First-principles data

gallium(III) arsenide, gallium-on-arsenic antisite defect paired with an arsenic-on-gallium antisite defect (Ga_As–As_Ga), charge -1, spin 1/2, about C3v symmetry, nucleus: Ga with 1 Ga at 2.39 Å and 3 As at 2.47 to 2.50 Å, 4.63 Å from the atom with the most spin, mean of 3 alike | PBEsol on HSE06 geometries (remark: this charge is never the stable one) | net spin on the atom (in its Voronoi cell): 0.004 electrons
monoclinic HfO2 (P21/c), Ba on Hf's site next to Ti on Hf's site, charge -1, spin 1/2, about C1 symmetry, nucleus: Ti with 6 O at 1.85 to 2.18 Å, part of the defect, 2.97 Å from the atom with the most spin | PBEsol on HSE06 geometries (remark: this charge is never the stable one) | net spin on the atom (in its Voronoi cell): 0.004 electrons
HfZrO4 (Pc), Ti on Hf's site next to interstitial H, polar orthorhombic phase, Hf and Zr in alternate (001) planes, charge 0, spin 1/2, about C1 symmetry, nucleus: Ti with 7 O at 2.08 to 2.36 Å and 1 H at 2.30 Å, part of the defect and with the most spin | r²SCAN on HSE06 geometries | net spin on the atom (in its Voronoi cell): 0.883 electrons
germanium, substitutional vanadium dopant, at the measured lattice, charge -1, spin 1, about Td symmetry, nucleus: Ge with 4 Ge at 2.44 to 2.45 Å, 4.02 Å from the atom with the most spin, mean of 12 alike | DFT-HSE06 | net spin on the atom (in its Voronoi cell): -0.001 electrons | net s spin on the atom (in its PAW sphere): 0.002 electrons | net d spin on the atom (in its PAW sphere): -0.001 electrons
HfSiO4 (I41/amd), P on Si's site next to Ti on Hf's site, charge -2, spin 1/2, about C1 symmetry, nucleus: Ti with 7 O at 2.05 to 2.55 Å, part of the defect and with the most spin | r²SCAN on HSE06 geometries | net spin on the atom (in its Voronoi cell): 0.921 electrons
4H-SiC (P63mc), As on Si's site next to Ti on Si's site, 4H polytype, charge 0, spin 1/2, on the hexagonal site of Si and the quasi-cubic site of Si, about Cs symmetry, nucleus: Ti with 4 C at 2.01 to 2.13 Å, part of the defect and with the most spin | DD-PBE0 on HSE06 geometries | net spin on the atom (in its Voronoi cell): 0.752 electrons
tetragonal SrTiO3 (I4/mcm), Tc on Ti's site, charge +2, spin 1/2, about C1 symmetry, nucleus: Tc with 6 O at 1.82 to 1.98 Å, part of the defect and with the most spin | DFT-HSE06 (remark: some of the distortion may be the host's own) | net spin on the atom (in its Voronoi cell): 0.711 electrons | net s spin on the atom (in its PAW sphere): 0.003 electrons | net p spin on the atom (in its PAW sphere): 0.002 electrons | net d spin on the atom (in its PAW sphere): 0.702 electrons | net f spin on the atom (in its PAW sphere): 0.001 electrons
rutile stannic oxide, iridium on the tin site (Ir_Sn), charge +2, spin 1/2, about D2h symmetry, nucleus: Sn with 6 O at 2.04 to 2.24 Å, 3.77 Å from the atom with the most spin, mean of 4 alike | r²SCAN on HSE06 geometries | net spin on the atom (in its Voronoi cell): 0.003 electrons
zinc-blende InP (F-43m), O on P's site next to a vacancy of In, charge -1, spin 1/2, about Cs symmetry, nucleus: In with 4 P at 2.55 to 2.57 Å, 2.55 Å from the atom with the most spin | r²SCAN on HSE06 geometries | net spin on the atom (in its Voronoi cell): -0.001 electrons
C-type yttrium(III) oxide, silicon on the yttrium site paired with aluminum on the yttrium site (Si_Y–Al_Y), charge 0, spin 1/2, on the Y site with 6 O at a mean 2.28 Å and the Y site with 6 O at a mean 2.28 Å, about C1 symmetry, nucleus: Y with 6 O at 2.22 to 2.79 Å, 3.91 Å from the atom with the most spin | PBEsol on HSE06 geometries (remark: this charge is never the stable one) | net spin on the atom (in its Voronoi cell): 0.187 electrons
zincblende Si₀.₅Ge₀.₅ (F4̄3m), manganese on the silicon site (Mn_Si), an ordered alloy, charge +1, spin 1, about Td symmetry, nucleus: Ge with 4 Si at 2.40 to 2.41 Å, 6.07 Å from the atom with the most spin, mean of 12 alike | PBEsol on HSE06 geometries (remark: may be spin-contaminated) | net spin on the atom (in its Voronoi cell): -0.015 electrons
diamond cubic Si (Fd-3m), Ga on Si's site next to Pt on Si's site, charge 0, spin 1/2, about Cs symmetry, nucleus: Pt with 3 Si at 2.33 to 2.35 Å and 1 Ga at 2.50 Å, part of the defect and with the most spin | DD-PBE0 on HSE06 geometries | net spin on the atom (in its Voronoi cell): 0.198 electrons
beta-trisilicon tetranitride, interstitial silver atom (Agᵢ), charge 0, spin 1/2, about C3h symmetry, nucleus: Si with 4 N at 1.72 to 1.77 Å, 2.71 Å from the atom with the most spin, mean of 3 alike | r²SCAN on HSE06 geometries | net spin on the atom (in its Voronoi cell): 0.016 electrons
beta-gallia, iron on the gallium site paired with aluminum on the gallium site (Fe_Ga–Al_Ga), charge 0, spin 5/2, on the Ga site with 6 O at a mean 2.00 Å and the Ga site with 6 O at a mean 2.00 Å, about C1 symmetry, nucleus: Fe with 6 O at 1.96 to 2.14 Å, part of the defect and with the most spin | DFT-HSE06 | net spin on the atom (in its Voronoi cell): 4.310 electrons | net s spin on the atom (in its PAW sphere): 0.013 electrons | net p spin on the atom (in its PAW sphere): 0.021 electrons | net d spin on the atom (in its PAW sphere): 4.237 electrons
monoclinic ZrO2 (P21/c), Al on Zr's site next to Cl on O's site, charge -1, spin 1/2, on the O site with 3 Zr at a mean 2.09 Å, about C1 symmetry, nucleus: Zr with 7 O at 2.05 to 2.30 Å, 3.29 Å from the atom with the most spin | PBEsol on HSE06 geometries | net spin on the atom (in its Voronoi cell): 0.050 electrons
hexagonal La2O3 (P-3m1), interstitial O next to interstitial O, charge -1, spin 1/2, about C1 symmetry, nucleus: La with 7 O at 2.34 to 2.75 Å, 4.83 Å from the atom with the most spin | DD-PBE0 on HSE06 geometries (remark: this charge is never the stable one) | net spin on the atom (in its Voronoi cell): 0.006 electrons
Si2N2O (Cmc21), Cr on Si's site, charge 0, spin 1, about C1 symmetry, nucleus: Si with 1 O at 1.62 Å and 3 N at 1.71 to 1.73 Å, 3.0 Å from the atom with the most spin | DD-PBE0 on HSE06 geometries | net spin on the atom (in its Voronoi cell): 0.006 electrons
rutile TiO2 (P42/mnm), Ag on Ti's site, charge 0, spin 1/2, about D2h symmetry, nucleus: Ti with 6 O at 1.92 to 2.02 Å, 2.97 Å from the atom with the most spin, mean of 2 alike | DFT-HSE06 (remark: this charge is never the stable one) | net spin on the atom (in its Voronoi cell): 0.008 electrons | net d spin on the atom (in its PAW sphere): 0.008 electrons
C (Fd-3m), Fe on C's site, charge -1, spin 1/2, about C3v symmetry, nucleus: C with 4 C at 1.54 to 1.55 Å, 3.04 Å from the atom with the most spin, mean of 3 alike | r²SCAN on HSE06 geometries | net spin on the atom (in its Voronoi cell): 0.002 electrons
quartz (silicon dioxide) (P3₂21), iridium on the silicon site (Ir_Si), charge -2, spin 1/2, about C1 symmetry, nucleus: Si with 4 O at 1.58 to 1.65 Å, 2.96 Å from the atom with the most spin | PBEsol on HSE06 geometries | net spin on the atom (in its Voronoi cell): 0.000 electrons